DFT results

Formula; Case; Method; Remark; E_b/n relative to isolated adatoms (positive = attractive) [eV]; Detachment energy of one atom to an isolated adatom [eV]; per-atom energy with the bulk metal as zero [eV]; Binding energy per atom relative to free atoms (positive = bound) [eV]; Energy to split into supported clusters of 2 and 2 atoms [eV]
4-atom Mg cluster on the β-Si3N4(10-10) surface with NH2 and NH groups at 4.5 and 4.5 per nm², respectively; lowest-energy structure found, unreacted with the surface; PBEsol; "the same calculation in r2SCAN+rVV10 missed its lab check; may include a change of the surface itself; a cluster changed between flat and heaped in this method; the flat form isn't level"; 0.54; 1.04; 0.92; 0.80; 1.58